Crystal, Symmetry, System, Functional, Remark, Result
intermetallic NbMo, Amm2, -, SevenNet-0 (machine-learned potential), -, formation energy -0.17 eV/atom
intermetallic TiPdCuAu, I-4m2, -, PBEsol, -, lowest optical phonon at the zone centre (negative if imaginary) 130.6 cm⁻¹
HgAg2Li3At6, P31m, -, r2SCAN+SOC, -, density of states within about 0.4 eV of the Fermi level 0.227 states/eV per atom
ordered SnTeS0.25Se0.75, Cm, -, TM, doubtful: it includes the strain energy of another functional's geometry, formation energy -0.22 eV/atom
titanium platinum phosphide TiPt5P, P4/mmm, -, r²SCAN, -, formation energy -0.73 eV/atom
Ga3In2Bi5, I-4m2, "+2.4% biaxial strain in the (100) plane, other dimensions held", r²SCAN, -, lowest optical phonon at the zone centre (negative if imaginary) 27.36 cm⁻¹
intermetallic Zr3IrRh2Zn3, P-62m, -, MACE-MPA-0 (machine-learned potential), -, bulk modulus 128 GPa
Cs2K2H3Br, Pmmm, -, vdW-DF3-opt2, -, formation energy -0.64 eV/atom
Sc2Al3, P4/m, -, HSE06, -, volume 18.8 Å³/atom
ordered AgAl0.5Ga0.5S1.5Te0.5, P1, -, HSE06, doubtful, hole mass (harmonic mean over directions) 0.478 m_e
CsLiAg2Te2, P-3m1, -, SevenNet-0+D3(BJ) (machine-learned potential), -, lowest optical phonon at the zone centre (negative if imaginary) 23.55 cm⁻¹
tin titanium sulfide SnTi2S6, C2/m, lattice fixed to that of SnTi2Se6, HSE06, -, calculated smallest direct gap 1.806 eV